Relaxed structures from a DFT study of a Ga vacancy near the interface of SiO2 on the polar faces of Al0.25Ga0.75N

They can include metastable forms and reference structures, such as a clean host or a free molecule. Learned potentials proposed many of the starting structures, and made any amorphous part.

A periodic cell (Al40Ga117H12N150O146Si66, charge -1, net moment 2 μB), relaxed in HSE06:
531
Lattice="11.0371 11.4701 0 -11.9201 11.4701 0 0.8757 -0.6175 24.9292" pbc="T T T"
N -9.174 8.835 0.432
N -2.978 7.172 0.499
N 2.303 8.838 0.459
N -3.425 18.651 0.493
N -6.85 11.05 0.581
N 4.626 11.062 0.605
N -2.067 4.15 0.705
N 3.295 5.717 0.732
N 0.166 6.439 0.725
N -6.052 7.925 0.693
N 5.425 7.933 0.7
N -2.518 15.626 0.695
N 2.857 17.181 0.731
N -0.276 17.916 0.722
N -5.681 16.361 0.754
N 5.804 16.355 0.758
N -1.171 21.036 0.83
N 1.038 3.371 0.875
N -0.72 9.562 0.856
N -3.695 10.317 0.857
N 7.79 10.324 0.857
N -10.04 11.865 0.878
N 1.442 11.883 0.881
N -1.55 12.604 0.944
N -4.702 13.37 0.883
N 6.796 13.372 0.888
N -7.791 14.174 0.949
N 0.595 14.862 0.864
N -1.084 1.125 0.951
N 3.698 14.16 0.967
Ga -1.18 7.707 1.244
Ga -7.397 9.291 1.212
Ga 4.097 9.298 1.227
Ga -3.441 5.397 1.263
Ga 1.923 7.031 1.28
Ga -4.26 8.504 1.312
Ga 7.228 8.516 1.316
Al 1.055 10.063 1.291
Ga -8.196 12.312 1.259
Ga 3.308 12.315 1.327
Ga -3.891 16.883 1.254
Ga 1.481 18.512 1.289
Ga -1.616 19.198 1.25
Ga -2.443 2.379 1.436
Ga 2.777 3.97 1.439
Ga -0.312 4.681 1.364
Al 5.019 6.172 1.384
Al -1.993 10.853 1.442
Ga -5.136 11.547 1.356
Ga 6.361 11.554 1.364
Ga -2.914 13.864 1.415
Ga 2.351 15.441 1.437
Ga -0.765 16.172 1.35
Al 4.58 17.635 1.383
Al 0.608 21.514 1.354
Al 9.501 10.853 1.457
Al 0.151 13.125 1.468
Ga -6.021 14.639 1.509
Ga 5.477 14.633 1.514
Al 0.622 1.625 1.575
N -1.209 7.738 3.221
N -7.365 9.201 3.217
N 4.105 9.229 3.228
N 1.101 9.987 3.209
N -7.955 12.396 3.208
N -3.894 16.915 3.243
N -1.671 19.169 3.219
N 0.634 21.237 3.15
N -0.318 4.738 3.303
N -3.443 5.451 3.25
N 5.004 6.226 3.285
N 1.971 7.028 3.266
N -4.318 8.479 3.261
N 7.155 8.486 3.262
N -2.037 10.799 3.315
N 9.445 10.793 3.325
N -5.147 11.55 3.309
N 6.331 11.555 3.313
N 3.285 12.318 3.297
N 0.182 13.112 3.33
N -0.755 16.154 3.294
N 4.573 17.674 3.284
N 1.555 18.418 3.268
N 0.57 1.737 3.375
N 2.802 4.025 3.372
N -2.955 13.875 3.358
N 8.517 13.877 3.371
N -6.014 14.685 3.421
N 5.464 14.671 3.425
N 2.37 15.444 3.371
Ga -1.09 20.984 3.835
Ga -1.107 1.128 3.93
Ga -2.079 4.205 3.924
Al 3.258 5.765 3.913
Ga 0.16 6.501 3.881
Ga -2.964 7.219 3.895
Al -6.055 7.972 3.862
Al 5.425 7.994 3.866
Al 2.384 8.766 3.887
Ga -0.699 9.509 3.863
Ga -3.817 10.267 3.913
Ga 7.675 10.277 3.914
Ga -6.903 10.961 3.926
Ga 4.578 11.018 3.922
Ga 1.508 11.8 3.879
Ga -1.602 12.598 3.927
Ga 0.587 14.908 3.946
Ga -2.534 15.684 3.922
Al 5.884 16.439 3.923
Al -5.602 16.454 3.921
Al 2.831 17.192 3.914
Ga -0.274 17.961 3.86
Ga -3.41 18.691 3.889
Al 1.922 20.205 3.861
Ga 1.01 3.437 3.951
Ga -4.723 13.341 3.966
Ga 6.771 13.341 3.972
Ga 3.683 14.115 3.951
Ga -7.82 14.177 3.958
N 3.232 5.768 5.82
N -6.062 8.021 5.778
N 5.412 8.03 5.78
N 2.402 8.746 5.817
N -0.707 9.52 5.813
N 1.494 11.813 5.827
N -5.598 16.449 5.818
N 5.884 16.441 5.821
N 2.798 17.212 5.82
N -0.257 17.919 5.847
N -3.407 18.714 5.847
N 1.971 20.188 5.811
N -1.159 20.977 5.803
N 0.992 3.484 5.896
N -2.04 4.221 5.879
N 0.183 6.472 5.86
N -2.957 7.249 5.85
N -3.856 10.307 5.872
N 7.618 10.309 5.877
N -6.879 10.999 5.884
N 4.595 11.008 5.89
N -1.606 12.585 5.864
N 9.855 12.586 5.878
N -4.735 13.31 5.904
N 6.739 13.31 5.911
N -7.807 14.137 5.89
N 3.67 14.115 5.893
N 0.551 14.913 5.879
N -2.485 15.685 5.872
N -9.984 11.83 6.046
Ga 0.577 1.671 6.428
Al 1.925 6.991 6.424
Al -7.342 9.242 6.443
Al 4.142 9.256 6.448
Ga -2.051 10.785 6.442
Ga 9.431 10.782 6.431
Ga -2.943 13.871 6.449
Ga 8.53 13.872 6.448
Al -0.741 16.169 6.443
Al 1.486 18.44 6.41
Ga -1.622 19.212 6.437
Ga 0.604 21.461 6.394
Ga 2.771 3.973 6.458
Al -0.303 4.717 6.453
Ga -3.4 5.465 6.513
Ga 5.01 6.254 6.498
Ga -1.181 7.753 6.457
Ga -4.307 8.505 6.491
Ga 7.174 8.51 6.489
Ga 1.053 10.036 6.45
Al -5.152 11.555 6.475
Al 6.323 11.557 6.479
Ga -8.178 12.33 6.465
Ga 3.256 12.309 6.477
Ga 0.17 13.095 6.465
Ga -6.021 14.667 6.483
Ga 5.452 14.657 6.487
Ga 2.337 15.422 6.454
Ga -3.843 16.938 6.511
Ga 4.57 17.714 6.498
N -0.304 4.678 8.34
N 1.928 6.966 8.331
N -0.742 16.135 8.33
N 1.486 18.425 8.322
N 0.638 1.592 8.399
N 2.81 3.926 8.395
N -1.209 7.776 8.405
N -7.3 9.228 8.358
N 4.176 9.232 8.364
N 1.061 10.095 8.419
N -2.046 10.77 8.38
N 9.43 10.768 8.375
N -5.162 11.577 8.372
N 6.313 11.579 8.378
N -8.239 12.36 8.43
N 3.226 12.354 8.436
N 0.202 13.049 8.411
N -2.948 13.856 8.37
N 8.526 13.862 8.373
N -6.057 14.702 8.44
N 5.418 14.7 8.444
N 2.365 15.386 8.391
N -1.651 19.236 8.392
N 0.619 21.557 8.393
N -3.449 5.448 8.469
N 5.06 6.248 8.496
N -4.349 8.483 8.459
N 7.129 8.482 8.458
N -3.889 16.913 8.466
N 4.617 17.716 8.495
Ga 0.111 6.47 8.933
Ga 2.38 8.765 8.908
Ga 9.86 12.575 8.947
Al 3.672 14.147 8.936
Al -7.804 14.155 8.934
Ga -0.331 17.932 8.92
Ga 1.936 20.231 8.889
Ga 1.027 3.398 9.021
Ga -2.069 4.169 9.011
Ga 3.277 5.688 9.028
Ga -3.825 10.282 8.993
Ga 7.653 10.283 8.988
Ga -6.916 11.034 9.01
Ga 4.56 11.04 9.017
Al -9.977 11.841 8.991
Al 1.507 11.841 9.032
Ga -1.617 12.574 8.961
Ga -4.716 13.38 9.013
Ga 6.762 13.381 9.014
Ga 0.586 14.862 9.026
Ga -2.509 15.636 9.008
Ga 2.835 17.151 9.021
Ga -1.153 21.005 9.038
Ga -2.971 7.241 9.1
Al -6.059 8.006 9.145
Al 5.422 8.009 9.146
Ga -0.71 9.54 9.064
Al -5.602 16.424 9.133
Al 5.876 16.422 9.132
Ga -3.411 18.71 9.093
N 2.355 8.692 10.847
N -7.838 14.192 10.775
N 3.641 14.193 10.776
N -0.292 17.957 10.846
N 1.912 20.161 10.833
N -2.049 4.107 10.924
N 0.151 6.492 10.857
N -3.792 10.293 10.911
N 7.686 10.291 10.908
N -1.626 12.587 10.866
N 9.851 12.588 10.855
N -2.491 15.575 10.92
N 0.988 3.311 10.97
N 3.201 5.724 11.014
N -2.949 7.243 11.041
N -6.952 11.018 11
N 4.527 11.02 11.008
N -9.946 11.853 10.955
N 1.539 11.856 10.985
N -4.669 13.383 10.961
N 6.809 13.384 10.964
N 0.546 14.78 10.972
N 2.759 17.194 11.009
N -3.391 18.711 11.035
N -1.108 21.045 11.044
N -6.14 8.078 11.138
N 5.34 8.079 11.139
N -0.662 9.58 11.065
N -5.61 16.4 11.096
N 5.87 16.401 11.096
Al 1.429 18.424 11.144
Al 1.872 6.954 11.158
Ga -8.142 12.452 11.429
Al 0.539 1.54 11.524
Ga -0.285 4.674 11.51
Ga -10.326 10.047 11.495
Ga 1.162 10.048 11.534
Ga -2.054 10.834 11.527
Ga 9.426 10.833 11.508
Ga -5.134 11.585 11.51
Ga 6.348 11.584 11.51
Ga 3.348 12.461 11.463
Al 0.1 13.012 11.54
Al -2.903 13.839 11.537
Al 8.578 13.838 11.534
Ga -0.727 16.145 11.508
Ga 2.742 3.89 11.643
Ga -6.101 14.549 11.578
Ga 5.377 14.551 11.574
Ga 2.301 15.363 11.642
Ga -3.321 5.407 11.659
Ga -1.152 7.738 11.73
Ga -4.265 8.543 11.676
Ga 7.216 8.543 11.673
Al -7.544 9.331 11.654
Al 3.939 9.332 11.656
Ga -3.762 16.877 11.655
Ga -1.593 19.207 11.718
Ga 4.971 6.218 11.795
Ga 4.528 17.687 11.793
O -6.812 13.492 13.039
O 4.653 13.479 13.036
O 0.238 0.947 13.142
O -8.742 9.698 13.108
O 2.718 9.706 13.114
H 2.796 3.779 13.166
O -0.096 5.15 13.246
H -0.941 7.856 13.248
O -0.209 12.425 13.157
O -2.608 13.609 13.23
O 8.879 13.606 13.225
H 2.353 15.252 13.166
O -0.539 16.619 13.244
H -1.379 19.327 13.236
O -4.99 11.393 13.278
O 6.495 11.397 13.279
O -2.781 5.262 13.375
O -3.947 8.921 13.442
O 7.531 8.921 13.439
O -3.223 16.73 13.372
O 4.981 6.062 13.625
O 4.538 17.525 13.622
O -2.398 11.049 13.709
O 9.085 11.045 13.709
Si -1.623 12.558 13.934
Si 9.863 12.552 13.926
Si -3.979 10.413 14.024
Si 7.506 10.413 14.022
Si -1.392 5.239 14.181
Si -1.835 16.711 14.18
Si 4.78 13.749 14.644
Si -6.693 13.755 14.646
O 3.291 7.695 14.692
Si -8.45 9.27 14.693
Si 3.022 9.274 14.696
O 2.852 19.161 14.691
O -5.526 14.898 14.8
O 5.949 14.892 14.792
O 4.396 10.056 14.946
Si 4.156 6.351 14.976
O -7.079 10.051 14.956
Si 3.715 17.817 14.974
O -1.3 4 15.211
O 3.016 5.218 15.24
O -1.38 6.546 15.174
O -8.17 14.18 15.156
O 3.304 14.176 15.153
O -1.742 15.475 15.213
O 2.574 16.685 15.241
O -1.823 18.019 15.17
O -0.832 1.457 15.459
O 6.939 10.481 15.547
O -1.285 12.931 15.468
O -4.539 10.486 15.551
O -6.285 12.495 15.559
O 5.192 12.492 15.559
O 1.174 3.227 15.678
O 0.729 14.695 15.677
Si 2.705 3.741 15.823
O -9.598 9.548 15.803
O 1.882 9.552 15.813
Si 2.261 15.208 15.821
O -3.711 5.576 15.908
Si -6.081 10.929 15.867
Si 5.398 10.926 15.861
O -4.152 17.049 15.91
Si -0.393 2.945 15.991
Si -0.838 14.418 15.995
Si -4.778 15.537 16.092
Si 6.698 15.533 16.085
O -6.406 6.544 16.337
O 5.07 6.548 16.341
Si -2.519 6.658 16.295
Si -2.96 18.13 16.294
O -2.832 8.253 16.533
O 8.647 8.254 16.532
O -0.555 9.648 16.657
O -3.757 14.471 16.746
O 7.72 14.467 16.739
O -0.996 21.119 16.654
Si 0.975 9.39 17.162
O -5.961 15.722 17.186
O 5.515 15.718 17.179
Si 0.535 20.862 17.155
O 2.981 3.79 17.392
Si -2.001 9.382 17.362
Si 9.479 9.383 17.361
O -6.536 10.591 17.37
O 4.94 10.584 17.364
O 2.537 15.254 17.391
O -0.833 3.04 17.559
O -2.865 10.729 17.645
O 8.611 10.728 17.642
O -1.273 14.516 17.564
Si 5.609 5.75 17.681
O -1.997 6.17 17.747
Si 5.167 17.215 17.677
O -2.437 17.64 17.746
O 1.088 7.934 17.915
O 0.646 19.409 17.914
Si -2.383 2.953 18.072
Si -2.822 14.427 18.078
O -10.031 10.54 18.217
O 1.444 10.535 18.23
O -4.543 6.263 18.504
O 6.938 6.269 18.505
O 4.401 5.629 18.735
Si 2.696 16.075 18.749
O 3.958 17.095 18.73
Si 3.142 4.605 18.754
Si -3.03 5.765 18.928
O -1.593 8.904 18.858
Si -6.518 11.015 18.928
Si 4.958 11.015 18.92
O -3.007 13.05 18.877
O 8.465 13.048 18.873
Si -3.469 17.24 18.929
O -2.037 20.375 18.856
O 1.841 5.54 18.979
Si -3.427 11.505 18.976
Si 8.05 11.502 18.974
O 1.397 17.011 18.97
O -2.869 4.153 19.061
O -7.409 12.358 19.132
O 4.064 12.358 19.119
O -3.309 15.628 19.067
O -4.996 11.41 19.209
O 6.479 11.407 19.206
Si 1.395 7.064 19.278
Si 0.954 18.536 19.275
Si -10.215 11.091 19.745
O 3.406 3.424 19.81
O -7.003 9.722 19.798
O 4.468 9.727 19.794
Si 1.261 11.091 19.755
O 2.958 14.894 19.807
O 2.116 1.17 19.951
O 2.623 7.811 20.009
O 1.676 12.638 19.959
O 2.187 19.277 20.004
Si -8.324 13.317 20.086
Si 3.157 13.318 20.079
Si -1.505 9.832 20.191
Si 9.976 9.835 20.189
O -0.267 10.857 20.179
O 11.212 10.859 20.164
O -2.552 6.483 20.286
O 0.112 6.889 20.273
O -2.792 10.783 20.28
O 8.685 10.782 20.278
O -2.992 17.958 20.286
O -0.328 18.357 20.271
Si -8.19 9.097 20.72
Si 3.286 9.101 20.72
O -9.313 10.255 20.784
O 2.163 10.258 20.8
Si -1.278 7.117 21.062
Si -1.717 18.591 21.062
O -1.417 8.71 21.326
O -1.853 20.183 21.323
O -7.586 13.352 21.516
O 3.91 13.357 21.5
O -6.127 11.215 22.106
O 5.344 11.212 22.112
O -7.832 8.646 22.241
O 3.644 8.651 22.242
O -1.373 6.458 22.566
Si -6.678 12.623 22.614
Si 4.809 12.631 22.606
O -1.821 17.936 22.568
O 5.365 4.209 23.237
O -5.31 8.623 23.161
O 6.148 8.639 23.18
O 4.919 15.651 23.247
O 1.124 18.781 23.245
O 0.002 4.291 23.303
O 2.77 4.712 23.349
O 1.569 7.311 23.267
O -0.439 15.765 23.303
O -1.251 1.919 23.401
O -2.687 4.097 23.406
O -4.064 6.25 23.407
O 7.409 6.267 23.408
O -5.486 13.415 23.377
O -1.698 13.395 23.388
O 6.005 13.407 23.377
O -3.137 15.563 23.391
O 2.326 16.171 23.358
O 1.564 0.877 23.493
Ga -5.452 10.358 23.533
Ga 6.028 10.376 23.549
O 1.111 12.339 23.521
O 4.259 18.067 23.545
O 4.686 6.618 23.561
O -2.727 8.324 23.582
O 8.741 8.344 23.574
Si 2.713 8.376 23.565
O -9.461 9.871 23.644
O -1.136 10.348 23.648
O 10.336 10.368 23.619
O -3.708 10.896 23.582
O 7.765 10.912 23.596
Si 2.258 19.856 23.561
Ga 1.207 5.566 23.705
Si -2.511 6.738 23.689
O 2.031 9.864 23.684
O 3.687 12.138 23.746
Ga -4.897 15.187 23.736
Ga 6.587 15.182 23.741
Ga 0.768 17.047 23.702
Si -2.958 18.231 23.689
Si -1.256 3.458 23.821
Si -5.315 7.227 23.848
O -7.786 12.116 23.758
Si -1.704 14.937 23.808
Ga -0.169 0.598 23.918
Si 4.215 5.083 23.862
Si 6.159 7.239 23.856
Ga -0.635 12.063 23.895
Si 3.776 16.542 23.863
Si -2.607 9.849 24.019
Si 8.877 9.868 24.019
Si -9.208 11.408 24.056
Si 2.286 11.415 24.053
H -0.355 20.524 24.743
H 1.935 2.71 24.782
H 0.102 9.043 24.767
H -3.867 12.723 24.789
H 7.641 12.723 24.794
H 1.5 14.228 24.77
H -6.824 13.621 24.868
H 4.668 13.579 24.884
